Computed values

Formula; Symmetry; System; Method; Remark; Result
IrPS; P2_13, No. 198; -; PBE0-1/3; -; calculated band gap 4.16 eV
ZrZn5; P2/m; -; r²SCAN+D3(BJ)-ATM; -; volume 15.4 Å³ per atom
RhYH6; R-3m, No. 166; on the lattice of LaRhH6; PBEsol+DMFT; -; "largest lasting moment of a d shell in the paramagnet 0.011 μB; largest instantaneous moment of a d shell 1.116 μB"
Ga2CdSe3Te; P1, No. 1; -; r2SCAN; -; electron effective mass 0.16 electron masses
V2ScYO8; I-4m2, No. 119; -; r2SCAN; -; electron effective mass 1.16 electron masses
AgAu2Nb; P4/mmm, No. 123; -; PET-OMAD-S (machine-learned potential); -; "elastic constant C44 65.09 GPa; Poisson's ratio (Hill average) 0.381; longitudinal speed of sound in a polycrystal 3.696 km/s; transverse speed of sound in a polycrystal 1.623 km/s; elastic Debye temperature 212.8 K"
Ba3HfZrTiO9; P3m1; -; HSE06; -; calculated band gap 4.13 eV
AlGaIn2P4; Cm, No. 8; -3.6% biaxial strain in the (100) plane; r²SCAN+D4; without LO-TO splitting; highest zone-center phonon 447 cm⁻¹
Mg2KBO3Br2; R32, No. 155; -; PBEsol; -; elastic Debye temperature 263.6 K
PdCaBaO4; P2/m, No. 10; -; MACE-MPA-0 (machine-learned potential); -; "shear modulus (Hill average) 38.95 GPa; Young's modulus (Hill average) 100.2 GPa; highest zone-centre vibration of the computed cell 466.2 cm⁻¹; energy of mixing from Ba2PdO4 and Ca2PdO4 in the Cmmm structure 5.001 meV/atom; Poisson's ratio (Hill average) 0.286; longitudinal speed of sound in a polycrystal 5.184 km/s"
AgAu2W; P4/mmm, No. 123; -; PBEsol; without LO-TO splitting; highest zone-center phonon 170 cm⁻¹
ZnRu2V; Fm-3m, No. 225; at 10 GPa; LDA; -; lowest optical phonon at the zone centre (negative if imaginary) 176.3 cm⁻¹
Lu6TeS12; R-3, No. 148; -; PBEsol; -; volume 22.0 Å³ per atom
MoTiNbS6; P3m1, No. 156; -; rVV10; -; "density of states within about 0.2 eV of the Fermi level 0.508 states/eV per atom; shear modulus (Hill average) 26.87 GPa; Young's modulus (Hill average) 68.72 GPa; elastic constant C11 171.8 GPa; elastic constant C12 58.49 GPa; elastic constant C13 13.08 GPa"
Cd2SSe; R3m, No. 160; -1.5% biaxial strain in the (0001) plane; HSEsol; -; calculated smallest direct gap 1.456 eV
ScGe2SbSe5; P3m1; -; optB88-vdW; -; density of states within about 0.2 eV of the Fermi level 0.212 states/eV per atom